Computed values

gaseous PH(iPr), name: hydrido(isopropyl)phosphorus
functional: ωB97X-D3(BJ)
center–ligand internuclear distance R(P–H): 1.424 Å
center–ligand internuclear distance R(P–C): 1.851 Å
angle C-P-H: 95 °

gaseous PH2(SMe)⁻, doublet, anion of: (methanethiolato)phosphine
functional: ωB97X-D3(BJ)
remark: the ion is at best metastable
center–ligand internuclear distance R(P–H): 1.418 Å
phosphorus–sulfur distance: 2.765 Å
angle H-P-H: 93 °
minimum H-P-S angle: 85 °
widest angle at phosphorus between P–H and P–S bonds: 89 °

gaseous PH2(OMe)⁺, doublet, cation of: methoxyphosphine
functional: ωB97X-D3(BJ)
center–ligand internuclear distance R(P–H): 1.404 Å
phosphorus–oxygen distance: 1.548 Å
angle H-P-H: 111 °
minimum H-P-O angle: 106 °
widest angle at phosphorus between P–H and P–O bonds: 111 °

gaseous PH2(SH)⁺, doublet, cation of: (sulfanyl)phosphine
functional: ωB97X-D3(BJ)
center–ligand internuclear distance R(P–H): 1.407 Å
phosphorus–sulfur distance: 2.018 Å
angle H-P-H: 108 °
minimum H-P-S angle: 105 °
widest angle at phosphorus between P–H and P–S bonds: 110 °

gaseous PH2(nPr)
functional: PBE0-D3(BJ)
P-H bond length (central atom to ligand): 1.422 Å
P-C bond length (central atom to ligand): 1.851 Å
central P atomic charge from intrinsic atomic orbitals: 0.17 e
Bader partial charge on the P centre: 1.48 e

gaseous PH2(OSiMe3)
functional: PBE0-D3(BJ)
P-H bond length (central atom to ligand): 1.431 Å
P-O bond length (central atom to ligand): 1.630 Å
central P atomic charge from intrinsic atomic orbitals: 0.50 e
Bader partial charge on the P centre: 1.83 e

gaseous PH(iPr)⁻, singlet, anion of: hydrido(isopropyl)phosphorus
functional: ωB97X-D3(BJ)
center–ligand internuclear distance R(P–H): 1.435 Å
center–ligand internuclear distance R(P–C): 1.886 Å
angle C-P-H: 95 °